Calculated properties

- Pt2Ni (P-3m1), (0001) surface, 19.4 Å film: WC (remark: doubtful: it includes the strain energy of another functional's geometry) surface energy per unit area 1.58 J/m²
- AsGa₂In₂Sb₃ (Cm): PET-OMat-S (machine-learned potential) average volume per atom 31.5 Å³ per atom
- CrMnSb₂ (Pnnm), vanadium at the chromium position, 25% V doping: BLYP (remark: doubtful: the average over energy may be far from the value at the Fermi level itself, and can even change the other way) spin polarization near EF -3.00 %
- InLiO (P4/mmm): GGA-PBEsol density of states within about 0.4 eV of the Fermi energy 0.164 states/eV per atom
- Ag₂InSn, slab model of the (010) surface, ~10 Å thick, indexed on the ordered crystal's axes, outermost In replaced by Sb: r²SCAN WF 4.28 eV
- GeO₄SnZn (Imma): SevenNet-0 (machine-learned potential) formation energy per atom -1.26 eV/atom
- Hf₂S₁₀Ti₂Zr (C2): MACE-MPA-0+D3(BJ) (machine-learned potential) formation energy per atom -1.55 eV/atom
- InGaAl2N4 (Cm), (010) surface, 4.8 Å film: LDA (remark: doubtful: it includes the strain energy of another functional's geometry) surface energy per unit area 2.08 J/m²
- CoNiSi4 (R-3m), (11-20) surface, 7.5 Å film: GGA-PBE (remark: doubtful: it includes the strain energy of another functional's geometry) surface energy per unit area 1.48 J/m²
- magnesium metasilicate (C2/m): GGA-PBEsol low-frequency dielectric constant 12.5 [experiment: MgSiO3 (phase not stated): static permittivity = 6 (ceramic, at 1 MHz)]
- Li3PS4 (I-42m): PBE+D4 average volume per atom 19.0 Å³ per atom
- famatinite Cu₃S₄Sb, W_Sb, 1 out of 4: BLYP density of states within about 0.4 eV of the Fermi energy 0.243 states/eV per atom
- titanium disilicide, slab model of the (001) surface, ~7 Å thick, outermost Si replaced by Al: GGA-PBE density of states within about 0.2 eV of the Fermi energy 0.841 states/eV per atom
- LAH (P-43m), Cd_Al, 1 out of 8: GGA-PBEsol total spin moment ms of the cell 1 μ_B, largest single-site spin moment (m_max) 0.069 μ_B
- Si₆TaW₂ (0 0 1) surface (Fmmm), 13.8 Å thick: GGA-PBE density of states within about 0.2 eV of the Fermi energy 0.476 states/eV per atom
- tantalum(V) oxide (Cmmm), N_O (site 2 of 3), 5% N doping: PBE0@PBE (remark: doubtful) calculated widest gap in the density of states around EF 2.867 eV [experiment: Ta2O5 (phase not stated): band gap = 4.0 eV (n-type)]